Calculated properties

Nb<sub>5</sub>Mn<sub>4</sub>P<sub>4</sub>(100) surface [I4/m], half a layer of Nb termination above half a layer of P, half a layer of Nb and Nb / r2SCAN meta-GGA / electron work function 4.07 eV
Gd<sub>6</sub>FeBi<sub>2</sub>(11-20) surface [P-62m], 2 Gd termination above FeBi<sub>2</sub> / r2SCAN+rVV10 / electron work function 3.12 eV
La<sub>4</sub>Pd<sub>3</sub>Ga(011) surface [Pmm2], La termination above Pd, Pd, La and La / r2SCAN meta-GGA / electron work function 2.89 eV
CeCo3B2 [P6/mmm, no. 191], (10-10) surface plane, outermost layer B, subsurface 2 Co / r2SCAN meta-GGA / electron work function 5.18 eV
W2B [I4/mcm], (001) surface, ending in B over 2 W / r2SCAN meta-GGA / electron work function 5.02 eV
B2 YAu(100) surface, Y termination above Au / r2SCAN meta-GGA / electron work function 3.42 eV
L21 Pd<sub>2</sub>TiSn(100) surface, 2 Pd termination above TiSn / r2SCAN meta-GGA / electron work function 4.54 eV
Nb4WMo3 [P4/mmm], (110) surface, ending in Nb4WMo3 over Nb4WMo3 / r2SCAN meta-GGA / electron work function 4.53 eV
B2 MgPd(100) surface, Mg termination above Pd / r2SCAN meta-GGA / electron work function 3.10 eV
La<sub>4</sub>AsSe<sub>3</sub>(101) surface [I4/mmm], half a layer of LaSe termination above LaSe and LaAs / r2SCAN+rVV10 / electron work function 2.34 eV
Y<sub>2</sub>Rh<sub>3</sub>Ge<sub>5</sub>(110) surface [Ibam], Ge termination above 2 Rh / r2SCAN meta-GGA / electron work function 4.54 eV
TmTl(111) surface [Pm-3m], half a layer of Tl termination above Tm / r2SCAN meta-GGA / electron work function 3.73 eV
Ba<sub>4</sub>SrAu<sub>3</sub>(102) surface [Cc], Ba<sub>4</sub>SrAu<sub>2</sub> termination above Au / r2SCAN meta-GGA / electron work function 2.49 eV
Ti<sub>3</sub>TaN(111) surface [Pm-3m], N termination above Ti<sub>3</sub>Ta / r2SCAN meta-GGA / electron work function 4.66 eV
VRh2Zn [Pmmm], (001) surface, ending in 2 Zn over Rh / r2SCAN meta-GGA / electron work function 3.42 eV
Pt3In2 [P63/mmc], (10-10) surface, ending in half a plane of In over 4 Pt / r2SCAN meta-GGA / electron work function 4.82 eV
MnNb<sub>3</sub>S<sub>6</sub>(10-10) surface [P6<sub>3</sub>22], MnNb<sub>2</sub>S<sub>4</sub> termination above MnNb<sub>2</sub>S<sub>4</sub> / r2SCAN meta-GGA / electron work function 4.28 eV
Cu2ZnGeSe2S2 [Fmm2, No. 42], (010) slab, top layer Cu2Se2, then ZnGeS2 / r2SCAN meta-GGA / electron work function 5.52 eV
Ce<sub>4</sub>Ni<sub>6</sub>Al<sub>23</sub>(20-1) surface [C2/m], Al termination above Al and Al / r2SCAN meta-GGA / electron work function 4.21 eV
Mg<sub>4</sub>IrPdSi<sub>2</sub>(0001) surface [P-6m2], Mg termination above PdSi / r2SCAN meta-GGA / electron work function 2.09 eV
Pd<sub>5</sub>ZnSe(100) surface [P4/mmm], half a layer of Pd<sub>2</sub>Zn termination above Pd<sub>3</sub>Se / r2SCAN meta-GGA / electron work function 4.75 eV
LaNi<sub>2</sub>P<sub>2</sub>(101) surface [I4/mmm], P termination above Ni / r2SCAN meta-GGA / electron work function 4.52 eV
La<sub>5</sub>Cu<sub>5</sub>O<sub>13</sub>(210) surface [P4/m], CuO termination above O and La<sub>2</sub>CuO / r2SCAN meta-GGA / electron work function 4.84 eV
Y<sub>2</sub>FeGaC(100) surface [P4/mmm], YFeC termination above YGa / r2SCAN meta-GGA / electron work function 3.13 eV